{"compound": "MoPtNi₂", "space_group": "I4̄m2, No. 119", "method": "DFT (PBEsol)", "lowest optical phonon frequency at Γ (imaginary shown as negative) [1/cm]": 159.7, "phonon contribution to the basal-plane electrical resistivity at room temperature [micro-ohm cm]": 18.65, "300 K lattice-scattering resistivity along c [micro-ohm cm]": 51.08, "electron-phonon interaction constant lambda": 0.378, "mean free path of electrons at room temperature [nm]": 4.565}
{"compound": "Cd₃Be₂SSe₄", "space_group": "R3m, No. 160", "method": "DFT (PBEsol)", "calculated lowest direct band-gap energy E_dir [eV]": 0.891}
{"compound": "TeSeO6", "space_group": "R-3", "method": "DFT (PBEsol)", "lowest optical phonon frequency at Γ (imaginary shown as negative) [1/cm]": 205.8}
{"compound": "Ta₅V", "space_group": "Cmmm, No. 65", "system": "+2.25% biaxial strain in the (010) plane", "method": "HISS", "density of states N(E) averaged over approximately EF ± 0.2 eV [states/eV per atom]": 0.932, "E_strain [meV per atom]": 14.20, "average in-plane stress (tensile positive) [GPa]": 4.764}
{"compound": "HgZn₄S₄Se", "space_group": "R3m, No. 160", "method": "r2SCAN meta-GGA", "directionally averaged hole effective mass (harmonic mean) [m_0]": 0.375}
{"compound": "La₂HfZrGe₂", "space_group": "Immm, No. 71", "method": "DFT (PBEsol)", "remark": "without LO-TO splitting", "maximum zone-center phonon frequency (no LO-TO splitting) [1/cm]": 200}
{"compound": "Ge₅SSe₃Te", "space_group": "R3m, No. 160", "method": "HSE06 hybrid DFT", "calculated energy gap [eV]": 0.66}
{"compound": "AgCuZnAl", "space_group": "F4̄3m, No. 216", "method": "PET-OMat-S (machine-learned potential)", "average volume per atom [Å³/atom]": 14.7}
{"compound": "Sn6S3TeSe2", "space_group": "Cm", "method": "HSE06 hybrid DFT", "average volume per atom [Å³/atom]": 28.0}
{"compound": "MoIr", "space_group": "P4/mmm, No. 123", "method": "SCAN", "enthalpy of formation [eV atom⁻¹]": -0.40}
{"compound": "B2 CoGa", "space_group": "Pm-3m", "method": "DFT-LDA", "remark": "doubtful: the average over energy may be far from the value at the Fermi level itself, and can even change the other way", "density of states N(E) averaged over approximately EF ± 0.2 eV [states/eV per atom]": 0.677, "average vF [10⁵ m/s]": 2.748}
{"compound": "BaSr₂Mg₂O₅", "space_group": "C2/m, No. 12", "method": "DFT (PBEsol)", "enthalpy of formation [eV atom⁻¹]": -2.53}
{"compound": "Ga₃ScO₆", "space_group": "R3̄, No. 148", "method": "r2SCAN+D3(BJ)", "calculated energy gap [eV]": 3.42}
{"compound": "ordered Si₀.₅Sn₀.₅", "space_group": "Fmmm, No. 69", "system": "+1.6% biaxial strain in the (010) plane, other dimensions held", "method": "r2SCAN meta-GGA", "E_strain [meV per atom]": 6.274, "average in-plane stress (tensile positive) [GPa]": 2.138}
{"compound": "rhombohedral LaFeO₃", "space_group": "R3̄c, No. 167", "system": "at 7.5 GPa", "method": "PBEsol+SOC", "net spin moment [μ_B/atom]": 0.64, "measured": "LaFeO3 (orthorhombic perovskite, Pnma) at ambient pressure: saturation moment per atom = 0.0088 μB (single crystal, in a saturating field, weak ferromagnetic moment of canted antiferromagnet, bulk)"}
{"compound": "Sr₆Se₃TeS₂", "space_group": "C2/m, No. 12", "system": "on the lattice of Ba6Se3TeS2", "method": "HSE06 hybrid DFT", "calculated lowest direct band-gap energy E_dir [eV]": 3.121}
{"compound": "RuPd2NiGe2", "space_group": "P-4m2", "method": "r2SCAN meta-GGA", "enthalpy of formation [eV atom⁻¹]": -0.29}
{"compound": "Mg₂PbSiP₄", "space_group": "I4̄, No. 82", "method": "r2SCAN meta-GGA", "directionally averaged hole effective mass (harmonic mean) [m_0]": 0.348}
{"compound": "YCo2Si2", "space_group": "I4/mmm", "method": "optB88-vdW", "density of states N(E) averaged over approximately EF ± 0.2 eV [states/eV per atom]": 0.593}
{"compound": "Au₂Al₃", "space_group": "P3̄m1, No. 164", "method": "PET-OMAD-S (machine-learned potential)", "lowest optical phonon frequency at Γ (imaginary shown as negative) [1/cm]": 33.96}
{"compound": "MgHgZn₂Te₃Se", "space_group": "Cm, No. 8", "method": "HSE06 hybrid DFT", "directionally averaged hole effective mass (harmonic mean) [m_0]": 0.282, "G_Hill [GPa]": 19.11, "E_VRH [GPa]": 50.25, "max. Γ phonon freq. (computed cell) [1/cm]": 282.9, "mixing enthalpy with respect to I4̄2m MgHgZn₂Se₄ and I4̄2m MgHgZn₂Te₄ [meV per atom]": 8.701, "Voigt-Reuss-Hill Poisson ratio ν_VRH": 0.315}
{"compound": "AgCuHgSnTe4", "space_group": "I-4", "system": "at 8 GPa", "method": "DFT-LDA", "average volume per atom [Å³/atom]": 27.3}
{"compound": "BaSrLaRuO6", "space_group": "R3", "method": "HSE06 hybrid DFT", "remark": "not the ground state", "average volume per atom [Å³/atom]": 15.1}
{"compound": "CuAlCOCl₄", "space_group": "P1̄, No. 2", "system": "+1% uniaxial strain along [100]", "method": "rVV10", "remark": "without LO-TO splitting", "maximum zone-center phonon frequency (no LO-TO splitting) [1/cm]": 2078}
{"compound": "Ga₃AlAs₂Sb₂", "space_group": "R3m, No. 160", "system": "-1% uniaxial strain along [1-100]", "method": "DFT (PBEsol)", "calculated energy gap [eV]": 0.00}
{"compound": "ordered In₀.₅Al₀.₅N", "space_group": "R3̄m, No. 166", "system": "+0.8% biaxial strain in the (11-20) plane", "method": "DFT (PBEsol)", "E_strain [meV per atom]": 1.751, "average in-plane stress (tensile positive) [GPa]": 3.649}
{"compound": "BaNiSn₃", "space_group": "I4mm, No. 107", "method": "r2SCAN+SOC", "average volume per atom [Å³/atom]": 25.6}
{"compound": "Rb₂PbZnF₆", "space_group": "Fm3̄m, No. 225", "method": "mTASK", "conduction-band effective mass [m_0]": 0.74}
{"compound": "Ag2Ga2GeO6", "space_group": "C2/m", "system": "at 3 GPa", "method": "DFT (PBEsol)", "unit cell dimension a [Å]": 5.051, "lattice parameter b [Å]": 8.762, "lattice constant c [Å]": 6.241, "D_calc [g/cm^3]": 6.411, "average nearest-neighbor distance [Å]": 1.944, "shortest Ga–neighbor distance in the first coordination shell [Å]": 1.959}
{"compound": "W4SeTe7", "space_group": "Cm", "system": "+1.6% uniaxial strain along [001], other dimensions held", "method": "DFT-LDA", "calculated lowest direct band-gap energy E_dir [eV]": 0.808}
{"compound": "CoP₂O₆", "space_group": "P3̄1m, No. 162", "method": "PET-OMat-S (machine-learned potential)", "remark": "not the ground state", "G_Hill [GPa]": 104.0, "E_VRH [GPa]": 260.9, "elastic stiffness constant C11 [GPa]": 465.8, "elastic stiffness constant C12 [GPa]": 154.7, "elastic stiffness constant C13 [GPa]": 63.95, "elastic stiffness constant C33 [GPa]": 226.5}
{"compound": "Li3Tl2Br5", "space_group": "C2/m", "method": "HSE06 hybrid DFT", "enthalpy of formation [eV atom⁻¹]": -1.41}